DFT results

Task: estimate the DFT (r2SCAN) result for an excess helium atom in a-Ru50Ta50 (mean of the supercells, without zero-point correction) (remark: not checked against measurements; a site's energy may be too low, if the glass itself settled; for H in metallic glasses such barriers are mostly above the measured ones; a learned potential made the glass).
Answer: diffusion activation energy E_D 1.44 eV

Q: What does RPBE on rescaled r2SCAN geometries give for an extra C atom in amorphous Ti35Al15N50 (mean over cells, without zero-point energy) (remark: not checked against measurements; the glass itself settled at a saddle, which makes this unsure; a most stable site has a host atom moved to another place, and a lower one may have been missed; a site's energy may be too low, if the glass itself settled; an unconverged hop may be higher; the glass itself settled at a site, which makes this unsure; for H in metallic glasses such barriers are mostly above the measured ones; a learned potential made the glass)?
A: The diffusion activation energy E_D is 3.10 eV.

Task: estimate the PBEsol on rescaled r2SCAN geometries result for an excess fluorine atom in a-Ti47N33O20 (one supercell, highest-energy transition state of the easiest percolating path, with Ti atoms at 1.93, 1.98 and 2.41 Å, ZPE not included) (remark: not checked against measurements; a site's energy may be too low, if the glass itself settled; a most stable site has a host atom moved to another place, and a lower one may have been missed; for H in metallic glasses such barriers are mostly above the measured ones; a learned potential made the glass).
Answer: diffusion activation energy E_D 2.41 eV

Task: estimate the DFT (r2SCAN) result for an excess carbon atom in a-WN (single cell, transition state limiting the easiest percolating path, nearest neighbors N 1.81 Å and W 2.02, 2.06, 2.08, 2.14, 2.28 Å, ZPE not included) (remark: not checked against measurements; a most stable site has a host atom moved to another place, and a lower one may have been missed; an unconverged hop may be higher; for H in metallic glasses such barriers are mostly above the measured ones; a learned potential made the glass).
Answer: diffusion activation energy E_D 3.51 eV

Task: estimate the PBEsol on rescaled r2SCAN geometries result for an excess nitrogen atom in a-Ru50Ta50 (in one cell, at the highest saddle of the easiest endless path, with nearby atoms Ta 2.01, Ru 2.02, Ta 2.03, Ta 2.31 Å away, without zero-point energy) (remark: not checked against measurements; a most stable site has a host atom moved to another place, and a lower one may have been missed; for H in metallic glasses such barriers are mostly above the measured ones; a learned potential made the glass).
Answer: diffusion activation energy E_D 1.88 eV

Task: estimate the PBEsol on rescaled r2SCAN geometries result for an excess carbon atom in a-Ta50Si20N30 (in one cell, at the highest saddle of the easiest endless path, with nearby atoms Si 1.91, Ta 2.11, Ta 2.15, Ta 2.33, Ta 2.53 Å away, without zero-point energy) (remark: not checked against measurements; a cell of the glass isn't fully settled; the settled glass's own saddles weren't calculated, which makes the barrier unsure; a most stable site has a host atom moved to another place, and a lower one may have been missed; for H in metallic glasses such barriers are mostly above the measured ones; a learned potential made the glass).
Answer: diffusion activation energy E_D 2.56 eV

Q: What does RPBE on rescaled r2SCAN geometries give for an excess boron atom in a-Al60Ti40 (in one cell, at the highest saddle of the easiest endless path, with nearby atoms Al 2.13, Al 2.18, Ti 2.23, Ti 2.46, Ti 2.55, Ti 2.58 Å away, without zero-point energy) (remark: not checked against measurements; a site's energy may be too low, if the glass itself settled; a most stable site has a host atom moved to another place, and a lower one may have been missed; a learned potential made the glass)?
A: The diffusion activation energy E_D is 2.02 eV.

Task: estimate the RPBE on rescaled r2SCAN geometries result for an extra Cl atom in amorphous Ta50N32O18 (in one cell, at the highest saddle of the easiest endless path, with nearby atoms Ta 2.32, Ta 2.43, N 2.53, N 2.54, Ta 2.68, Ta 2.78 Å away, without zero-point energy) (remark: not checked against measurements; a most stable site has a host atom moved to another place, and a lower one may have been missed; for H in metallic glasses such barriers are mostly above the measured ones; a learned potential made the glass).
Answer: diffusion activation energy E_D 4.04 eV

Q: What does RPBE on rescaled r2SCAN geometries give for an excess fluorine atom in a-WSi2 (one supercell, highest-energy transition state of the easiest percolating path, with Si atoms at 1.69, 2.31 and 2.60 Å, ZPE not included) (remark: not checked against measurements; a most stable site has a host atom moved to another place, and a lower one may have been missed; an unconverged hop may be higher; for H in metallic glasses such barriers are mostly above the measured ones; a learned potential made the glass)?
A: The diffusion activation energy E_D is 2.69 eV.

Task: estimate the PBEsol on rescaled r2SCAN geometries result for an extra Cl atom in amorphous W2C (in one cell, at the highest saddle of the easiest endless path, with nearby atoms W 2.28, W 2.35, W 2.35, W 2.40, C 2.41, C 2.48, W 2.88 Å away, without zero-point energy) (remark: not checked against measurements; a site's energy may be too low, if the glass itself settled; a most stable site has a host atom moved to another place, and a lower one may have been missed; for H in metallic glasses such barriers are mostly above the measured ones; a learned potential made the glass).
Answer: diffusion activation energy E_D 3.78 eV

Task: estimate the RPBE on rescaled r2SCAN geometries result for an excess sulfur atom in a-Ta4N5 (mean of the supercells, without zero-point correction) (remark: not checked against measurements; a most stable site has a host atom moved to another place, and a lower one may have been missed; a site's energy may be too low, if the glass itself settled; leaves out a cell with no converged saddle; for H in metallic glasses such barriers are mostly above the measured ones; a learned potential made the glass).
Answer: diffusion activation energy E_D 3.91 eV

Q: What does DFT (r2SCAN) give for an excess sulfur atom in a-W2N (in one cell, at the highest saddle of the easiest endless path, with nearby atoms W 2.28, W 2.28, W 2.32, W 2.36, N 2.40, N 2.58, W 2.86 Å away, without zero-point energy) (remark: not checked against measurements; a most stable site has a host atom moved to another place, and a lower one may have been missed; an unconverged hop may be higher; for H in metallic glasses such barriers are mostly above the measured ones; a learned potential made the glass)?
A: The diffusion activation energy E_D is 3.45 eV.